Simulation summary

| compound | case | functional | remark | minimum Hf–O bond length [Å] | max. Hf-O bond distance [Å] | Hf(surface)-Cl(adsorbate) bond distance [Å] |
|---|---|---|---|---|---|---|
| hydroxyl-covered monoclinic HfO2(-111) with OH densities of 2.3 nm⁻² (terminal) and 2.3 nm⁻² (bridging) | surface Hf atom (bonded to 6 O, and to Cl of the adsorbate; 1.9 Å below the adsorbate-free surface's top heavy atom; one of 2 alike) beside the adsorbed product of the step O-H* + Si2Cl6 → O-Si(SiCl3)Cl2* + HCl (SiCl3 = trichlorosilyl), surface coverage 0.76 nm⁻² | r²SCAN+rVV10 | the product may have lower forms | 2.02 | 2.32 | 2.70 |